Computed values

cleavage of CH2CH* into CH2* and CH* on PtSi(011) terminated by Si (axis convention b < a < c)
functional: r²SCAN+rVV10//rev-vdW-DF2
remark: not checked against measurements; the surface itself rearranges
reaction energy (each species adsorbed separately): 1.30 eV

CH3C(CH2)NC(CH3)NC(CH2)CH3* → CH3C(CH2)NC(CH3)NCCH3* + CH2* step on the Ni-terminated (100) facet of δ-Ni2Si, indexed with b < a < c
functional: RPBE//rev-vdW-DF2
remark: not checked against measurements
reaction energy (each species adsorbed separately): 1.06 eV